DFT results

crystal, symmetry, functional, DMFT mass enhancement 1/Z, electronic specific heat coefficient γ per formula unit from dynamical mean-field theory [mJ/(mol K²)], highest DMFT-calculated instantaneous local moment along the quantization axis [Bohr magnetons], "largest long-time local moment (z component, paramagnetic DMFT) [Bohr magnetons]", charge gap of the paramagnetic DMFT solution [eV]
orthorhombic perovskite NbO3Sr, -, "PBEsol+DMFT at 600 K, paramagnetic", 1.3, 5.3, 1.49, 0.2, 0.0
LaO4SrTi, "P4/nmm, tetragonal", "PBEsol+DMFT at 600 K, paramagnetic", 2.1, 21.1, 1.31, 0.5, 0.0